CaMnSn (P4/nmm), on the lattice of CaRhSn | r²SCAN | lowest zone-center optical phonon frequency (negative if imaginary): 86.89 cm-1
Cu2GaBiO6 (R3) | SevenNet-0 (machine-learned potential) | cell volume per atom: 11 Å³/atom
Pb4Sn2S2Te3Se (C2) | r²SCAN (remark: doubtful) | hole eff. mass (directional harmonic avg.): 0.119 m_e
Ag2HgSnS4 (I-42m), +0.5% uniaxial strain along [001] | PBEsol | E(ε) − E(0): 0.049 meV atom⁻¹ | axial stress under uniaxial loading (tensile positive): 0.133 GPa
La4Rh4PbSi3 (I4mm) | PET-MAD-S 1.6 (machine-learned potential) | C44: 30.66 GPa | Poisson's ratio (Hill): 0.273 | polycrystalline longitudinal elastic wave velocity vl: 3.434 km s⁻¹ | S-wave velocity of the polycrystalline material: 1.919 km s⁻¹ | elastic Debye temperature θD: 225.1 K
Zr3Ag2PdAl3 (P-62m), on the lattice of Zr3Rh2PdAl3 | HSE06 | electronic DOS in a window of about ±0.2 eV centered on the Fermi energy: 0.344 states/eV per atom
Ga4AlAs5 (I-4) | optB86b-vdW (remark: doubtful: it includes the strain energy of another functional's geometry) | E_f: -0.3 eV per atom
hcp Ba (P63/mmc), started as hcp | PBEsol (remark: without LO-TO splitting) | maximum zone-center phonon frequency (no LO-TO splitting): 76 cm-1
Sr2ZrPdO6 (Fm-3m) | MACE-MPA-0+D3(BJ) (machine-learned potential) | cell volume per atom: 13 Å³/atom
LiNbO3-type ZnTiO3 | PBEsol | computed Eg: 2.9 eV [observed: ZnTiO3 (R-3): band gap 3.1 eV]
SrMg2H6 (P-31m), -2.25% biaxial strain in the (11-20) plane | HSE06 | out-of-plane strain normal to (11-20): 1.641 %
SrScInSnO6 (R3) | PBEsol | cell volume per atom: 13 Å³/atom